First-principles data

PET-OMat-S (machine-learned potential) predicts that a (112̄0)-oriented surface of rhombohedral ordered Ga₀.₂₅Al₀.₇₅As₀.₂₅Sb₀.₇₅ (space group No. 160) (6.5 Å film) has a specific surface energy of 0.54 J m⁻². GGA-PBE gives a (010)-oriented surface of monoclinic C₆Ti₂VZr₃ (space group No. 12) (4.8 Å film) a specific surface energy of 3.23 J m⁻².